Relaxed structures from a DFT study of one triplet O2 molecule in amorphous GeS2

They can include metastable forms, forms that only their symmetry keeps from distorting, and reference structures, such as a clean host or a free molecule. Many lattices were held, and may come from another functional. Learned potentials proposed many of the starting structures, and made any amorphous part.

A cell of the film with one added O2 (34 Ge, 2 O and 68 S atoms, net moment 2 μB), relaxed in r2SCAN+rVV10:
104
Lattice="13.929 0.1517 0.3745 0.147 13.489 0.2666 0.3714 0.2651 14.7419" pbc="T T T"
S 8.308 0.548 0.282
Ge 8.746 6.37 0.478
Ge 6.34 1.35 0.692
S 12.026 2.168 0.95
S 1.326 10.901 0.916
S 3.121 2.856 1.002
S 10.11 7.829 1.486
S 4.709 5.868 1.723
Ge 2.677 6.783 1.786
S 13.168 8.44 2.142
S 8.338 5.058 2.252
S 1.056 0.775 2.61
Ge 0.915 9.499 2.59
S 1.313 5.266 2.684
Ge 12.788 1.105 2.761
S 6.014 1.917 2.835
S 11.887 5.06 2.849
S 11.834 12.666 2.771
Ge 10.027 6.26 3.074
S 2.824 8.501 3.194
S 7.248 8.929 3.335
Ge 13.393 6.591 3.353
S 4.915 11.787 4.132
S 10.708 9.86 4.218
S 8.197 12.519 4.221
Ge 6.228 13.587 4.34
S 3.092 3.039 4.448
S 6.038 7.616 4.354
S 0.43 10.651 4.455
Ge 6.881 10.763 4.548
Ge 1.365 1.659 4.637
Ge 12.244 11.422 4.564
S 11.989 1.856 4.734
S 9.635 6.78 5.209
S 13.48 3.051 5.469
S 13.32 7.24 5.484
Ge 11.323 8.198 5.546
S 5.824 1.09 6.073
S 5.414 4.795 6.072
S 2.141 13.361 6.087
Ge 3.392 3.914 6.467
Ge 6.242 8.153 6.549
S 11.678 12.47 6.477
S 7.245 10.119 6.666
S 1.918 5.562 6.81
Ge 3.814 0.587 6.901
S 4.117 8.637 7.123
S 9.668 3.938 7.74
S 11.281 8.675 7.718
S 7.462 6.898 7.963
Ge 11.625 10.842 7.984
S 3.203 2.394 8.091
Ge 3.1 6.951 8.123
Ge 6.07 5.177 8.163
S 4.505 12.196 8.213
S 8.423 0.483 8.938
S 13.744 10.889 8.976
Ge 8.557 2.676 9.219
S 12.004 0.817 9.262
S 6.434 3.302 9.314
S 12.795 4.473 9.288
S 1.483 7.976 9.308
S 4.378 5.75 9.48
Ge 10.628 4.65 9.634
S 10.171 11.051 9.614
Ge 13.765 12.91 9.667
Ge 3.169 11.843 9.952
S 10.007 6.698 10.221
S 1.604 13.503 10.258
S 1.728 4.603 10.447
Ge 10.306 13.155 10.373
Ge 2.563 9.497 10.548
S 9.756 3.13 11.033
S 4.557 8.686 10.98
O 7.011 6.618 11.328
Ge 13.518 4.633 11.4
O 7.226 5.465 11.688
S 7.483 10.127 11.65
S 4.467 12.36 11.712
S 3.781 2.267 12.103
Ge 5.342 10.362 12.214
S 12.899 2.655 12.281
S 13.051 6.612 12.327
Ge 10.83 6.823 12.298
Ge 2.694 4.19 12.387
S 1.364 10.046 12.375
S 10.518 13.177 12.514
S 10.626 8.951 12.9
S 4.268 5.635 12.953
Ge 8.231 12.954 13.396
Ge 8.512 9.454 13.54
S 10.026 5.291 13.701
S 1.105 4.397 13.953
S 1.423 0.618 14.057
Ge 3.483 1.539 14.177
Ge 14.045 2.578 14.199
Ge 2.625 9.722 14.212
S 6.802 3.612 14.393
S 7.37 7.716 14.392
S 4.84 10.078 14.363
S 2.159 7.592 14.563
Ge 4.873 4.596 14.841
S 8.677 11.138 14.895
S 5.259 13.629 14.995

A cell of the film with one added O2 (34 Ge, 2 O and 68 S atoms, net moment 2 μB), relaxed in r2SCAN+rVV10:
104
Lattice="13.929 0.1517 0.3745 0.147 13.489 0.2666 0.3714 0.2651 14.7419" pbc="T T T"
S 8.357 0.592 0.383
Ge 8.757 6.233 0.551
Ge 6.356 1.347 0.726
S 12.04 2.113 0.978
S 3.109 2.81 1.012
S 1.198 10.832 0.955
S 10.11 7.706 1.547
S 4.674 5.819 1.751
Ge 2.64 6.728 1.84
S 13.134 8.336 2.213
S 8.348 4.93 2.328
S 1.039 0.696 2.654
Ge 0.85 9.44 2.651
Ge 12.772 1.041 2.798
S 1.312 5.203 2.774
S 11.785 12.617 2.82
S 5.949 1.866 2.864
S 11.892 4.961 2.958
Ge 10.025 6.154 3.145
S 7.016 8.73 3.105
S 2.78 8.465 3.232
Ge 13.381 6.511 3.45
S 4.765 11.708 4
S 8.055 12.361 3.967
S 5.945 7.405 4.267
S 10.675 9.785 4.252
Ge 6.719 10.61 4.269
Ge 6.13 13.467 4.265
S 3.067 2.938 4.499
S 0.365 10.597 4.515
Ge 12.178 11.372 4.618
Ge 1.342 1.561 4.689
S 11.969 1.783 4.772
S 9.607 6.724 5.256
S 13.463 2.957 5.534
S 13.292 7.183 5.576
Ge 11.293 8.144 5.605
S 5.817 0.899 6.045
S 5.427 4.63 6.105
S 2.111 13.263 6.146
S 7.226 10.006 6.35
Ge 6.249 8.024 6.426
Ge 3.389 3.812 6.515
S 11.575 12.405 6.533
Ge 3.807 0.477 6.927
S 1.955 5.494 6.867
S 4.184 8.565 7.149
S 9.657 3.85 7.828
S 7.495 6.759 7.834
S 11.191 8.637 7.776
Ge 11.641 10.787 8.047
S 3.23 2.287 8.134
Ge 6.102 5.064 8.178
Ge 3.165 6.887 8.161
S 4.524 12.107 8.255
S 13.832 10.846 8.877
S 8.484 0.364 9.071
O 7.796 9.4 9.166
O 6.753 10.047 9.193
Ge 8.579 2.565 9.312
S 12.739 4.496 9.342
S 12.081 0.763 9.362
S 6.473 3.261 9.442
S 1.565 7.923 9.361
S 4.451 5.704 9.522
Ge 10.573 4.604 9.731
Ge 13.831 12.829 9.675
S 10.373 10.983 9.832
Ge 3.234 11.752 10.023
S 1.647 13.387 10.33
S 9.821 6.602 10.364
S 1.722 4.576 10.462
Ge 10.403 13.107 10.515
Ge 2.642 9.415 10.634
S 9.786 3.026 11.117
S 4.618 8.609 11.161
Ge 13.513 4.618 11.438
S 4.528 12.302 11.775
S 7.52 10.19 11.982
S 3.772 2.226 12.108
S 12.915 2.63 12.316
S 13.022 6.605 12.333
Ge 2.701 4.158 12.396
Ge 10.793 6.766 12.381
S 1.378 9.985 12.412
Ge 5.346 10.314 12.402
S 10.597 13.133 12.662
S 4.296 5.589 12.954
S 10.637 8.89 13.022
Ge 8.318 12.873 13.589
S 10.091 5.186 13.789
Ge 8.567 9.405 13.793
S 1.111 4.37 13.967
S 1.439 0.573 14.087
Ge 3.497 1.497 14.186
Ge 14.065 2.539 14.231
Ge 2.569 9.66 14.292
S 6.802 3.607 14.426
S 7.412 7.584 14.397
S 4.769 10.05 14.529
S 2.127 7.52 14.61
Ge 4.856 4.56 14.861
S 5.305 13.612 14.984
S 8.811 11.079 15.155

A cell of the film with one added O2 (34 Ge, 2 O and 68 S atoms, net moment 2 μB), relaxed in r2SCAN+rVV10:
104
Lattice="14.9965 0.2922 0.1177 0.3114 13.8391 -0.1146 0.1406 -0.1104 13.7035" pbc="T T T"
O 8.475 12.879 0.093
S 11.994 0.393 0.301
S 3.343 3.675 0.423
Ge 11.66 5.3 0.358
Ge 1.742 1.671 0.534
O 8.318 11.738 0.515
S 12.534 10.469 0.577
S 1.538 10.029 0.681
S 6.217 5.605 0.777
S 8.633 2 0.99
S 9.655 5.608 1.23
S 3.21 13.879 1.163
Ge 14.956 4.867 1.464
Ge 12.426 12.463 1.51
Ge 10.471 1.012 1.807
S 15.058 2.673 1.896
Ge 4.839 4.37 2.012
S 12.992 5.573 2.15
S 4.946 8.93 2.062
Ge 9.354 3.677 2.271
Ge 5.999 7.028 2.523
S 14.417 12.633 2.523
S 1.47 5.631 2.607
S 5.976 12.301 2.742
S 5.201 2.307 2.752
S 8.351 9.356 2.827
S 10.631 12.887 2.763
S 14.241 8.825 2.906
S 11.141 2.676 3.135
Ge 6.32 10.188 3.293
S 7.886 7.532 3.65
S 4.602 5.75 3.732
S 8.005 4.381 3.884
Ge 14.294 10.859 3.871
Ge 0.334 6.999 3.977
Ge 6.701 2.657 4.369
S 7.835 0.757 4.548
Ge 6.533 13.085 4.765
S 12.345 11.076 4.901
S 1.044 11.076 4.985
S 12.111 7.22 5.188
S 2.015 7.62 5.3
S 13.869 6.278 5.516
S 6.019 10.049 5.516
S 4.641 13.727 5.754
S 7.498 11.425 5.904
Ge 12.352 9.248 6.167
S 1.315 1.31 6.279
S 5.894 3.357 6.33
Ge 1.032 9.322 6.34
S 12.854 2.49 6.632
S 9.46 2.998 6.561
S 10.351 9.762 7.018
S 2.773 4.521 7.227
Ge 7.535 2.585 7.632
S 9.316 6.235 7.555
S 14.112 9.217 7.572
S 2.533 10.158 7.721
Ge 14.542 1.563 7.782
Ge 11.056 2.261 7.913
Ge 5.053 0.054 7.985
Ge 2.216 2.478 7.956
S 14.427 13.257 8.118
S 7.251 0.445 8.154
S 10.481 0.22 8.51
Ge 9.832 8.201 8.488
S 4.572 7.234 8.881
S 5.251 11.953 8.968
S 3.883 1.555 9.139
Ge 3.009 5.657 9.124
S 0.414 2.537 9.275
Ge 2.852 8.607 9.282
Ge 9.246 4.994 9.405
S 7.895 8.77 9.387
S 1.273 7.025 9.488
Ge 12.649 13.466 9.509
S 7.447 3.698 9.56
S 11.208 3.83 9.586
S 11.608 7.906 9.784
Ge 14.773 11.188 10.34
S 12.371 11.44 10.264
S 8.62 12.232 10.564
S 3.335 4.192 10.779
S 12.922 1.351 10.853
Ge 6.385 12.374 10.906
S 3.032 9.995 11.012
Ge 8.246 10.113 11.136
S 9.03 5.838 11.46
Ge 10.885 2.285 11.608
Ge 10.54 7.472 11.667
S 14.841 8.934 12
S 6.21 10.38 11.966
S 5.404 0.264 12.15
S 1.837 1.31 12.114
S 15.027 12.532 12.323
Ge 2.016 8.747 12.538
Ge 3.5 13.184 12.49
S 9.618 9.241 12.646
Ge 2.577 5.113 12.671
S 0.387 4.913 12.851
S 12.44 3.407 13.003
S 3.489 7.105 12.968
S 12.236 7.102 13.022
Ge 14.735 10.704 13.459

A cell of the film with one added O2 (34 Ge, 2 O and 68 S atoms, net moment 2 μB), relaxed in r2SCAN+rVV10:
104
Lattice="14.9965 0.2922 0.1177 0.3114 13.8391 -0.1146 0.1406 -0.1104 13.7035" pbc="T T T"
S 11.944 0.333 0.218
S 3.338 3.67 0.417
Ge 11.653 5.244 0.364
Ge 1.746 1.667 0.536
S 12.536 10.399 0.468
S 1.526 9.973 0.636
S 6.215 5.576 0.774
S 8.549 1.927 0.909
S 3.217 13.868 1.143
S 9.636 5.514 1.214
Ge 12.349 12.38 1.402
Ge 14.95 4.854 1.476
Ge 10.374 0.905 1.696
S 0.071 2.368 1.79
Ge 4.836 4.349 2.013
S 4.999 8.909 2.059
Ge 9.305 3.571 2.224
S 12.968 5.506 2.17
Ge 6.024 6.995 2.526
S 14.299 12.614 2.486
S 10.467 12.731 2.546
S 1.454 5.638 2.611
S 6.095 12.265 2.717
S 5.171 2.279 2.756
S 14.199 8.822 2.883
S 8.404 9.302 2.866
S 11.066 2.52 3.076
Ge 6.376 10.151 3.3
S 4.606 5.734 3.729
S 7.912 7.474 3.664
S 7.992 4.328 3.841
Ge 14.227 10.853 3.853
Ge 0.308 7.016 3.963
Ge 6.684 2.623 4.365
S 7.86 0.751 4.553
Ge 6.585 13.054 4.759
S 0.99 11.098 4.944
S 12.291 11.062 4.903
S 12.098 7.23 5.227
S 2.004 7.653 5.26
S 13.866 6.295 5.52
S 6.056 10.033 5.523
S 4.688 13.68 5.755
S 7.543 11.401 5.912
S 1.319 1.351 6.217
Ge 12.34 9.259 6.207
S 5.876 3.34 6.315
Ge 1.037 9.355 6.313
S 9.447 3.057 6.568
S 12.854 2.589 6.66
S 10.349 9.799 7.073
S 2.767 4.532 7.208
Ge 7.524 2.611 7.63
S 9.305 6.314 7.625
S 14.132 9.235 7.576
Ge 14.554 1.584 7.734
S 2.586 10.183 7.657
Ge 11.04 2.285 7.907
Ge 2.245 2.47 7.917
Ge 5.106 0.041 7.985
S 14.423 13.275 8.023
S 7.294 0.467 8.161
S 10.494 0.219 8.448
Ge 9.783 8.283 8.577
O 13.702 5.67 8.806
S 4.635 7.23 8.845
S 5.342 11.97 9.024
S 3.915 1.554 9.1
Ge 3.046 5.673 9.098
Ge 2.932 8.636 9.223
S 0.47 2.463 9.268
Ge 9.187 5.025 9.438
S 1.34 7.083 9.426
Ge 12.67 13.478 9.441
S 7.363 3.757 9.538
S 7.855 8.889 9.472
S 11.113 3.808 9.624
S 11.537 8.048 9.902
O 13.788 5.627 10.027
S 12.413 11.459 10.215
Ge 14.819 11.223 10.292
S 8.682 12.304 10.74
S 12.928 1.371 10.785
S 3.303 4.189 10.752
S 3.09 9.999 10.976
Ge 6.433 12.471 10.979
Ge 8.237 10.18 11.263
S 8.97 5.863 11.493
Ge 10.883 2.227 11.617
Ge 10.481 7.491 11.755
S 14.861 8.941 11.899
S 5.396 0.385 12.141
S 1.823 1.325 12.113
S 6.215 10.513 12.1
S 15.052 12.529 12.307
Ge 2.032 8.739 12.467
Ge 3.524 13.224 12.459
Ge 2.569 5.106 12.659
S 9.52 9.214 12.792
S 0.378 4.917 12.865
S 3.5 7.095 12.91
S 12.451 3.381 12.973
S 12.204 7.074 13.064
Ge 14.743 10.678 13.398

A cell of the film with one added O2 (34 Ge, 2 O and 68 S atoms, net moment 2 μB), relaxed in r2SCAN+rVV10:
104
Lattice="14.9965 0.2922 0.1177 0.3114 13.8391 -0.1146 0.1406 -0.1104 13.7035" pbc="T T T"
S 12.008 0.332 0.252
Ge 11.631 5.258 0.346
S 3.252 3.669 0.483
S 12.572 10.408 0.53
Ge 1.663 1.635 0.558
S 1.547 10.017 0.633
S 6.119 5.659 0.832
S 8.603 1.842 0.966
S 9.582 5.483 1.133
S 3.111 13.837 1.201
Ge 14.906 4.858 1.478
Ge 12.436 12.397 1.455
Ge 10.466 0.911 1.752
S 14.975 2.658 1.9
Ge 4.798 4.33 2.029
Ge 9.323 3.559 2.202
S 12.931 5.546 2.161
S 4.816 8.886 2.249
S 14.418 12.621 2.481
S 1.432 5.596 2.628
Ge 5.905 6.99 2.636
S 10.591 12.762 2.649
S 5.213 2.244 2.682
S 8.273 9.289 2.836
S 5.995 12.252 2.77
S 14.273 8.827 2.895
S 11.122 2.587 3.074
Ge 6.273 10.144 3.372
S 7.835 7.473 3.694
S 7.993 4.307 3.808
S 4.559 5.632 3.812
Ge 14.339 10.864 3.85
Ge 0.329 6.995 3.988
Ge 6.696 2.592 4.317
S 7.855 0.716 4.543
Ge 6.56 13.049 4.788
S 1.109 11.074 4.943
S 12.409 11.122 4.9
S 12.115 7.294 5.191
S 2.031 7.598 5.293
S 13.846 6.307 5.526
S 6.042 10.041 5.604
S 4.678 13.692 5.796
S 7.544 11.408 5.935
Ge 12.404 9.308 6.178
S 1.345 1.314 6.277
S 5.883 3.314 6.262
Ge 1.091 9.332 6.314
S 9.483 3.029 6.503
S 12.881 2.519 6.613
S 10.431 9.863 7.058
S 2.824 4.502 7.245
S 9.382 6.342 7.524
Ge 7.551 2.613 7.564
S 14.176 9.249 7.564
S 2.616 10.142 7.686
Ge 14.562 1.578 7.766
Ge 11.064 2.281 7.868
Ge 5.105 0.056 8.021
Ge 2.247 2.465 7.967
S 14.439 13.27 8.087
S 7.294 0.494 8.189
S 10.494 0.231 8.45
Ge 9.897 8.288 8.503
S 4.624 7.2 8.909
S 5.334 11.959 9.015
Ge 3.043 5.638 9.142
S 3.893 1.53 9.167
S 0.433 2.536 9.271
Ge 9.259 5.063 9.341
Ge 2.906 8.59 9.254
S 7.405 3.843 9.412
S 1.311 7.024 9.446
S 7.961 8.889 9.387
Ge 12.652 13.476 9.466
S 11.188 3.846 9.552
S 11.658 7.952 9.811
S 12.382 11.448 10.216
Ge 14.786 11.198 10.286
S 12.908 1.364 10.814
S 3.295 4.165 10.803
S 8.638 12.325 10.751
S 3.067 9.978 10.986
Ge 6.386 12.384 10.999
Ge 8.289 10.169 11.191
S 9.02 5.898 11.399
Ge 10.872 2.289 11.576
Ge 10.556 7.496 11.67
S 14.86 8.92 11.937
S 6.241 10.364 12.012
S 1.79 1.291 12.137
S 5.33 0.232 12.249
S 15.027 12.522 12.284
O 6.154 3.295 12.427
O 7.379 3.242 12.464
Ge 2.028 8.728 12.495
Ge 3.427 13.143 12.527
Ge 2.542 5.1 12.693
S 9.66 9.267 12.677
S 0.349 4.925 12.869
S 12.439 3.386 12.971
S 3.483 7.083 12.96
S 12.221 7.078 13.048
Ge 14.753 10.68 13.401

A cell of the film with one added O2 (34 Ge, 2 O and 68 S atoms, net moment 2 μB), relaxed in r2SCAN+rVV10:
104
Lattice="14.9965 0.2922 0.1177 0.3114 13.8391 -0.1146 0.1406 -0.1104 13.7035" pbc="T T T"
S 11.898 0.359 0.198
S 3.344 3.666 0.427
Ge 11.656 5.275 0.381
Ge 1.765 1.668 0.537
S 12.531 10.437 0.468
S 1.537 10.096 0.64
S 8.521 1.978 0.897
S 6.219 5.539 0.857
S 3.237 13.867 1.143
S 9.637 5.558 1.237
Ge 12.315 12.418 1.392
Ge 14.941 4.829 1.488
Ge 10.335 0.934 1.681
S 0.085 2.344 1.801
Ge 4.802 4.34 2.073
S 5.008 8.894 2.095
Ge 9.287 3.606 2.227
S 12.965 5.484 2.195
S 14.269 12.652 2.475
S 10.428 12.759 2.53
S 1.431 5.617 2.64
Ge 6.02 6.977 2.591
S 6.102 12.258 2.736
S 5.126 2.278 2.839
S 14.207 8.832 2.853
S 8.406 9.284 2.912
S 11.045 2.537 3.064
Ge 6.38 10.146 3.331
S 7.907 7.467 3.728
S 4.575 5.736 3.785
Ge 14.204 10.87 3.817
S 7.985 4.336 3.869
Ge 0.285 7.024 3.966
Ge 6.679 2.634 4.406
S 7.858 0.762 4.562
S 12.256 11.082 4.849
Ge 6.587 13.06 4.774
S 0.955 11.123 4.925
S 12.063 7.268 5.172
S 1.972 7.671 5.275
S 13.818 6.329 5.52
S 6.048 10.045 5.553
S 4.693 13.706 5.764
S 7.536 11.412 5.939
Ge 12.301 9.291 6.163
S 1.356 1.268 6.266
Ge 0.986 9.382 6.295
S 5.922 3.363 6.376
S 9.494 3.042 6.542
S 12.897 2.458 6.574
S 10.345 9.827 7.093
S 2.758 4.505 7.2
S 14.076 9.272 7.542
Ge 7.591 2.603 7.646
S 9.369 6.315 7.606
S 2.463 10.22 7.708
Ge 14.573 1.536 7.751
Ge 11.099 2.272 7.862
Ge 2.24 2.457 7.94
Ge 5.105 0.06 7.998
S 14.428 13.237 8.099
S 7.3 0.465 8.177
S 10.496 0.244 8.479
Ge 9.853 8.271 8.578
S 4.499 7.265 8.701
S 5.333 11.977 9.017
S 3.909 1.56 9.134
Ge 2.978 5.673 9.079
Ge 2.803 8.624 9.222
S 0.431 2.505 9.253
Ge 9.342 5.015 9.409
S 11.3 3.843 9.528
S 1.24 7.031 9.469
S 7.911 8.826 9.472
Ge 12.652 13.481 9.49
S 7.542 3.717 9.575
S 11.633 8.011 9.88
S 12.364 11.459 10.243
Ge 14.765 11.21 10.291
S 8.688 12.282 10.699
S 12.945 1.361 10.829
S 3.329 4.242 10.767
S 3.085 9.938 10.993
Ge 6.442 12.457 10.964
Ge 8.255 10.16 11.238
O 6.054 6.317 11.336
S 9.199 5.763 11.505
Ge 10.908 2.33 11.551
Ge 10.58 7.499 11.751
O 6.361 7.332 11.948
S 14.852 8.934 11.976
S 5.416 0.367 12.141
S 1.847 1.324 12.112
S 6.232 10.5 12.077
S 15.029 12.558 12.265
Ge 2.01 8.75 12.532
Ge 3.538 13.216 12.462
Ge 2.542 5.107 12.683
S 9.557 9.205 12.76
S 0.358 4.845 12.863
S 12.451 3.415 12.979
S 12.247 7.123 13.136
S 3.381 7.088 13.165
Ge 14.738 10.731 13.402

A cell of the film with one added O2 (34 Ge, 2 O and 68 S atoms, net moment 2 μB), relaxed in r2SCAN+rVV10:
104
Lattice="14.9965 0.2922 0.1177 0.3114 13.8391 -0.1146 0.1406 -0.1104 13.7035" pbc="T T T"
S 11.925 0.41 0.255
Ge 11.685 5.321 0.434
S 3.378 3.723 0.48
S 12.563 10.49 0.528
Ge 1.807 1.72 0.59
S 1.571 10.145 0.702
S 6.258 5.583 0.898
S 8.544 2.027 0.952
S 2.972 0.082 1.308
S 9.666 5.603 1.286
Ge 14.969 4.875 1.544
Ge 12.346 12.471 1.451
Ge 10.359 0.984 1.736
S 0.123 2.391 1.853
Ge 4.828 4.415 2.127
S 5.074 8.969 2.082
S 12.992 5.527 2.25
Ge 9.312 3.655 2.28
S 14.297 12.705 2.538
Ge 6.066 7.051 2.608
S 10.455 12.809 2.586
S 1.452 5.668 2.702
S 6.146 12.337 2.759
S 5.135 2.357 2.913
S 14.23 8.884 2.911
S 8.46 9.356 2.936
S 11.069 2.588 3.119
Ge 6.43 10.222 3.338
S 4.609 5.837 3.817
S 7.95 7.54 3.751
S 8.016 4.401 3.922
Ge 14.225 10.921 3.878
Ge 0.298 7.071 4.025
Ge 6.703 2.708 4.466
S 7.884 0.834 4.609
Ge 6.618 13.126 4.807
S 12.273 11.133 4.904
S 0.968 11.173 4.995
S 12.074 7.322 5.219
S 1.98 7.716 5.342
S 13.824 6.376 5.572
S 6.077 10.105 5.555
S 4.723 13.761 5.804
S 7.564 11.467 5.962
Ge 12.317 9.341 6.217
S 1.386 1.289 6.321
S 5.956 3.429 6.443
Ge 0.995 9.429 6.361
S 12.93 2.485 6.628
S 9.532 3.089 6.598
S 2.762 4.545 7.245
S 10.364 9.877 7.152
S 14.085 9.316 7.603
Ge 7.627 2.652 7.701
S 9.396 6.364 7.666
Ge 14.604 1.56 7.806
S 2.471 10.264 7.776
Ge 11.136 2.318 7.921
Ge 5.135 0.107 8.04
Ge 2.267 2.491 7.987
S 7.33 0.511 8.217
S 14.444 13.266 8.165
S 10.519 0.298 8.551
Ge 9.88 8.32 8.637
S 4.506 7.304 8.738
Ge 2.987 5.712 9.124
S 5.367 12.026 9.061
S 3.949 1.614 9.176
S 0.463 2.531 9.306
Ge 2.816 8.661 9.281
Ge 9.378 5.06 9.466
S 1.252 7.07 9.531
S 7.936 8.875 9.53
S 7.585 3.752 9.637
S 11.342 3.897 9.58
Ge 12.672 13.527 9.56
S 11.658 8.059 9.941
S 12.38 11.508 10.321
Ge 14.783 11.257 10.356
S 3.358 4.291 10.817
S 8.725 12.329 10.75
S 12.982 1.406 10.889
Ge 6.48 12.516 11.006
S 3.113 9.974 11.051
Ge 8.278 10.21 11.294
O 6.088 6.455 11.405
Ge 10.949 2.381 11.601
S 9.226 5.805 11.563
Ge 10.6 7.547 11.811
S 14.876 8.978 12.046
O 6.429 7.421 12.075
S 6.256 10.565 12.128
S 5.453 0.428 12.178
S 1.885 1.376 12.166
S 15.063 12.607 12.325
Ge 3.58 13.269 12.51
Ge 2.034 8.794 12.594
Ge 2.569 5.154 12.733
S 9.579 9.255 12.817
S 0.385 4.894 12.918
S 12.487 3.465 13.033
S 3.406 7.134 13.223
S 12.267 7.175 13.198
Ge 14.772 10.782 13.466

A cell of the film with one added O2 (34 Ge, 2 O and 68 S atoms, net moment 2 μB), relaxed in r2SCAN+rVV10:
104
Lattice="14.9965 0.2922 0.1177 0.3114 13.8391 -0.1146 0.1406 -0.1104 13.7035" pbc="T T T"
O 8.379 12.871 0.105
S 11.947 0.333 0.295
S 3.316 3.626 0.434
Ge 11.635 5.244 0.367
Ge 1.724 1.622 0.537
O 8.288 11.712 0.493
S 12.512 10.415 0.576
S 1.518 9.987 0.687
S 6.182 5.555 0.795
S 8.591 1.951 0.99
S 9.627 5.554 1.235
S 3.192 13.831 1.17
Ge 14.93 4.815 1.469
Ge 12.386 12.408 1.51
Ge 10.425 0.955 1.802
S 15.033 2.618 1.894
Ge 4.808 4.314 2.028
S 4.906 8.872 2.095
S 12.965 5.511 2.161
Ge 9.321 3.622 2.274
Ge 5.963 6.97 2.546
S 14.38 12.587 2.522
S 1.443 5.579 2.612
S 5.173 2.25 2.765
S 8.314 9.296 2.839
S 5.948 12.24 2.76
S 10.589 12.829 2.759
S 14.216 8.777 2.906
S 11.106 2.613 3.131
Ge 6.287 10.128 3.318
S 7.854 7.473 3.667
S 4.571 5.686 3.752
S 7.978 4.327 3.892
Ge 14.272 10.812 3.87
Ge 0.309 6.952 3.979
Ge 6.675 2.604 4.379
S 7.811 0.704 4.554
Ge 6.513 13.03 4.779
S 12.326 11.03 4.906
S 1.025 11.031 4.981
S 12.092 7.178 5.197
S 1.997 7.574 5.295
S 13.849 6.233 5.522
S 5.997 9.996 5.543
S 4.624 13.677 5.77
S 7.48 11.372 5.919
Ge 12.339 9.204 6.176
S 1.312 1.265 6.29
S 5.876 3.304 6.343
Ge 1.022 9.278 6.338
S 12.847 2.437 6.635
S 9.447 2.945 6.562
S 10.342 9.717 7.034
S 2.771 4.478 7.242
Ge 7.522 2.533 7.637
S 9.317 6.184 7.56
S 14.104 9.174 7.575
S 2.527 10.108 7.721
Ge 14.538 1.516 7.791
Ge 11.045 2.207 7.911
Ge 5.354 13.844 7.884
Ge 2.213 2.434 7.969
S 14.422 13.21 8.129
S 7.241 0.393 8.162
S 10.471 0.167 8.512
Ge 9.827 8.149 8.498
S 4.568 7.191 8.904
S 5.236 11.903 8.978
Ge 3.005 5.613 9.14
S 3.879 1.511 9.153
S 0.405 2.493 9.283
Ge 2.844 8.562 9.289
Ge 9.242 4.941 9.408
S 7.887 8.712 9.394
S 1.265 6.98 9.495
Ge 12.638 13.415 9.515
S 7.438 3.65 9.562
S 11.199 3.773 9.588
S 11.603 7.857 9.797
Ge 14.765 11.139 10.344
S 12.362 11.388 10.266
S 8.607 12.176 10.572
S 3.322 4.147 10.795
S 12.91 1.3 10.86
Ge 6.372 12.32 10.914
S 3.015 9.951 11.019
Ge 8.231 10.056 11.142
S 9.023 5.784 11.462
Ge 10.869 2.229 11.609
Ge 10.531 7.419 11.677
S 14.823 8.89 12.005
S 6.193 10.323 11.969
S 1.825 1.258 12.117
S 5.391 0.21 12.159
S 15.009 12.487 12.327
Ge 1.997 8.704 12.545
Ge 3.486 13.133 12.497
Ge 2.553 5.07 12.683
S 9.601 9.184 12.654
S 0.363 4.867 12.856
S 12.417 3.354 13.008
S 12.221 7.048 13.039
S 3.467 7.06 12.983
Ge 14.714 10.661 13.464

A cell of the film with one added O2 (34 Ge, 2 O and 68 S atoms, net moment 2 μB), relaxed in r2SCAN+rVV10:
104
Lattice="14.6854 0.0583 -0.0755 0.0581 14.6414 -0.42 -0.0757 -0.42 13.9816" pbc="T T T"
Ge 13.592 11.759 -0.197
S 0.352 10.079 0.054
S 9.796 14.111 0.437
S 7.569 11.141 0.495
Ge 7.574 13.351 0.511
S 8.097 6.064 0.555
S 14.565 13.577 0.64
S 11.725 10.995 0.838
Ge 7.429 3.97 0.948
O 3.398 0.642 1.132
Ge 1.577 7.24 1.124
S 3.041 8.934 1.125
O 2.989 1.794 1.221
S 9.296 3.025 1.804
S 2.384 5.365 2.038
Ge 10.89 12.668 1.95
S 3.208 12.208 2.073
S 5.613 3.876 2.228
Ge 8.949 0.974 2.532
Ge 7.734 7.013 2.548
S 5.614 7.621 2.493
S 14.614 7.66 2.501
Ge 1.113 12.862 2.484
S 6.927 0.058 2.608
Ge 8.033 10.608 2.623
S 9.176 8.706 2.7
Ge 2.463 10.23 2.85
S 12.213 14.05 3.027
S 0.421 10.965 3.444
Ge 0.763 5.747 3.525
S 9.478 12.042 3.532
S 13.951 4.178 3.706
S 6.238 11.018 3.841
S 0.87 0.191 3.966
S 4.632 14.214 4.079
Ge 6.494 4.348 4.209
S 8.338 5.596 4.166
Ge 5.401 8.982 4.254
Ge 10.508 0.605 4.42
S 3.261 9.336 4.741
S 7.213 2.432 5.131
S 11.517 2.427 5.162
Ge 2.641 0.362 5.286
S 4.879 5.293 5.427
S 3.352 2.491 5.545
Ge 5.289 1.378 5.625
S 1.355 5.932 5.666
Ge 14.293 4.612 5.872
S 6.543 8.533 6.085
S 11.867 11.598 6.142
S 14.001 8.552 6.244
S 9.711 -0.12 6.373
S 10.276 8.275 6.392
S 12.43 5.416 6.771
Ge 6.157 6.452 6.828
Ge 12.228 9.44 6.817
S 2.222 14.143 6.859
S 0.202 2.683 6.982
Ge 11.315 1.287 7.107
S 8.149 5.615 7.389
S 4.831 11.676 7.354
S 13.202 0.155 7.518
S 5.891 0.618 7.614
S 8.675 11.088 7.712
Ge 4.298 13.841 7.668
Ge 12.537 12.803 7.843
S 3.127 10.952 8.238
Ge 9.614 9.141 8.297
S 14.565 12.02 8.493
S 10.521 2.616 8.678
Ge 11.905 4.389 8.693
S 5.328 6.626 8.893
Ge 0.631 3.367 9.055
S 11.666 9.591 9.138
S 2.184 4.991 9.164
Ge 7.515 6.357 9.383
Ge 9.207 12.35 9.425
S 11.069 13.549 9.373
S 7.471 13.75 9.57
S 10.743 5.95 9.692
Ge 12.709 7.324 9.758
S 4.103 14.022 9.898
S 5.104 2.917 10.022
S 8.345 8.347 9.954
S 1.517 1.58 10.064
S 13.57 4.117 10.156
Ge 3.558 11.887 10.245
S 0.556 9.038 10.408
Ge 0.1 11.224 10.653
Ge 3.325 4.016 10.815
S 5.351 10.756 10.995
S 8.019 5.003 11.077
Ge 6.89 12.341 11.189
S 8.9 11.374 11.441
Ge 6.108 4.055 11.636
S 12.945 11.849 11.712
S 1.88 12.097 11.706
S 1.917 2.589 11.818
S 12.393 7.776 12.083
S 4.391 5.351 12.274
Ge 14.487 8.298 12.308
S 6.288 13.706 12.87
S 1.038 6.431 12.961
S 6.773 2.48 13.093
